Computed values

Task: estimate the r2SCAN+rVV10 result for SiP2O7 [P63/m].
Answer: E<sub>form</sub> -2.5 eV per atom

Task: estimate the DFT (r2SCAN) result for HfW2O6 [P42/mnm] (no spin).
Answer: E<sub>form</sub> -2.5 eV per atom

Q: What does rev-vdW-DF2 give for La2AsP2 [P4/nmm]?
A: The E<sub>form</sub> is -1.2 eV per atom.

Q: What does r2SCAN+U give for CsF<sub>6</sub>RbV<sub>2</sub> [Fm-3m]?
A: The E<sub>form</sub> is -3.1 eV per atom.

Task: estimate the DFT (PBE) result for AgNbRb<sub>2</sub>Se<sub>4</sub> [Fddd].
Answer: E<sub>form</sub> -0.9 eV per atom

Task: estimate the DFT (r2SCAN) result for AuMgRbSe<sub>2</sub> [Cmme].
Answer: E<sub>form</sub> -1.1 eV per atom

Task: estimate the r2SCAN+rVV10 result for Cs<sub>2</sub>Hg<sub>3</sub>Te<sub>4</sub> [Pnma].
Answer: E<sub>form</sub> -0.6 eV per atom

Task: estimate the r2SCAN+U result for CoLa<sub>4</sub>LiO<sub>8</sub> [C2/m].
Answer: E<sub>form</sub> -3.2 eV per atom

Task: estimate the DFT (r2SCAN) result for FeGaMn [P6<sub>3</sub>/mmc].
Answer: E<sub>form</sub> -0.1 eV per atom

Q: What does r2SCAN+rVV10 give for ClCu<sub>4</sub>NbS<sub>4</sub> [C2]?
A: The E<sub>form</sub> is -0.7 eV per atom.

Task: estimate the r2SCAN+U result for LaNaO<sub>4</sub>V [P4/nmm].
Answer: E<sub>form</sub> -2.8 eV per atom

Q: What does DFT (r2SCAN) give for B<sub>2</sub>CCeFe<sub>2</sub> [I4/mmm]?
A: The E<sub>form</sub> is -0.3 eV per atom.

Task: estimate the r2SCAN+U result for CaF<sub>4</sub>Mn [I4/mcm].
Answer: E<sub>form</sub> -3.6 eV per atom

Task: estimate the r2SCAN+D4 result for Br<sub>6</sub>LiNb [R-3].
Answer: E<sub>form</sub> -1.2 eV per atom

Task: estimate the DFT (r2SCAN) result for ClK<sub>2</sub>O<sub>7</sub> [Pmn2<sub>1</sub>].
Answer: E<sub>form</sub> -0.7 eV per atom

Q: What does DFT (r2SCAN) give for LuMgNi2P2 [P63/mmc]?
A: The E<sub>form</sub> is -1.0 eV per atom.

Q: What does DFT (PBE) give for BBeOTi<sub>3</sub> [Cmcm]?
A: The E<sub>form</sub> is -1.2 eV per atom.

Q: What does DFT (r2SCAN) give for F<sub>9</sub>Pd<sub>2</sub>PtRb<sub>3</sub> [P-3m1]?
A: The E<sub>form</sub> is -2.0 eV per atom.

Task: estimate the DFT (r2SCAN) result for HgNa<sub>2</sub>O<sub>2</sub> [I4/mmm].
Answer: E<sub>form</sub> -1.2 eV per atom

Task: estimate the DFT (r2SCAN) result for B<sub>2</sub>BaO<sub>4</sub> [Pnnm].
Answer: E<sub>form</sub> -2.9 eV per atom

Q: What does DFT (PBE) give for CoSi<sub>2</sub>Tb [Cmcm]?
A: The E<sub>form</sub> is -0.8 eV per atom.

Task: estimate the DFT (r2SCAN) result for ZnZrN2 [Pna21].
Answer: E<sub>form</sub> -1.1 eV per atom

As measured, SeSr (Fm-3m) has a formation enthalpy of -385.8 kJ/mol, or -1.999 eV/atom (298 K).
Q: What does DFT (r2SCAN) give for rock-salt SeSr [Fm-3m]?
A: The E<sub>form</sub> is -2.4 eV per atom.

Task: estimate the DFT (r2SCAN) result for CrF<sub>3</sub>K [I4/mcm].
Answer: E<sub>form</sub> -2.9 eV per atom

Q: What does r2SCAN+rVV10 give for F<sub>16</sub>K<sub>15</sub> [I4/m] (spin polarization neglected)?
A: The E<sub>form</sub> is -2.8 eV per atom.

Experimentally, CaSn (Cmcm) has a formation enthalpy of -38 kcal/mol (298 K).
Task: estimate the DFT (r2SCAN) result for CaSn [Cmcm].
Answer: E<sub>form</sub> -0.8 eV per atom

Task: estimate the DFT (r2SCAN) result for B<sub>6</sub>TaTiV [P-6m2].
Answer: E<sub>form</sub> -0.9 eV per atom

Q: What does DFT (r2SCAN) give for CaCu2Ga2 [I4/mmm]?
A: The E<sub>form</sub> is -0.3 eV per atom.

Q: What does r2SCAN+U+rVV10 give for Cl<sub>4</sub>CsFe [Ama2]?
A: The E<sub>form</sub> is -1.5 eV per atom.

When NaNbO3 (rhombic, Pbcm) is measured, the formation enthalpy is -1325 kJ/mol (298 K).
Task: estimate the DFT (PBE) result for rhombohedral NaNbO<sub>3</sub> [R3c].
Answer: E<sub>form</sub> -2.5 eV per atom

As measured, C2Ca (C11, I4/mmm) has a formation enthalpy of -59.8 kJ/mol (298 K).
Q: What does DFT (r2SCAN) give for C<sub>2</sub>Ca [R-3m]?
A: The E<sub>form</sub> is -0.1 eV per atom.

Q: What does DFT (r2SCAN) give for FeNi [I4<sub>1</sub>/amd]?
A: The E<sub>form</sub> is -0.1 eV per atom.